Simulation summary

rev-vdW-DF2//r²SCAN+rVV10 run on NMe3 adsorbed on amorphous SiO2 with 4.1 OH per nm², coverage 0.69 per nm², intact (remark: the same calculation in r2SCAN+rVV10 missed its lab check; one small patch, and a learned potential made the glass; the surface is metastable, as it has a lower form; at best metastable, as a reacted form is lower in r2SCAN+rVV10) finished: ΔE_ads (negative means binding) = -0.94 eV